DFT results

Within HISS, substitutional N at the O site in amorphous InGaZnO4 quenched at 270 K/ps (at an O site with original Zn–O bonds of 1.87 and 1.98 Å and In–O bonds of 2.08 and 2.22 Å) (remark: a learned potential made the glass; not checked against measurements, and a related check on crystals missed; a single hole may be bound too weakly; one site in one model; includes a lasting rearrangement of the glass) is found to have a (+/0) level's depth below the conduction band minimum of 1.15 eV and a (+/0) level relative to the valence band maximum of 2.04 eV.